Simulation summary

Bi2Sn5S8 in P-3m1 | r²SCAN+rVV10 | layer electron affinity 5.18 eV | layer thickness between outermost nuclei 23.35 Å | layer strain when freed 0.0 % | layer spacing in the crystal 26.07 Å | shortest contact between layers 3.60 Å
La₂Si₃O₉ in C2/m, (112̄) facet, terminated by O over O and 2 O | DFT (r2SCAN) | filled surface states above valence top 0.38 eV | empty surface states below conduction bottom 0.10 eV | tensile surface stress averaged over directions 0.7 N/m
ordered Hf₀.₅Zr₀.₅O₂ in Pc, strontium–gallium complex (Sr_Hf–Ga_Hf), chemically ordered alloy | hybrid DFT (HSE06) (remark: the host may rearrange around Ga_Hf–Sr_Hf(0)) | binding energy (positive if they attract) (Ga_Hf(0) + Sr_Hf(0) → Ga_Hf–Sr_Hf(0)) 1.19 eV
Ti₁₅TaO₃₂ in P4̄m2, (001) facet, terminated by 4 O over 4 Ti, 4 O, 4 O and Ti₃Ta and, on the other side, terminated by 4 O over 4 Ti, 4 O, 4 O, 4 Ti, 4 O, 4 O and Ti₃Ta | r²SCAN+U | mean surface energy 1.28 J/m² | mean tensile surface stress averaged over directions 2.5 N/m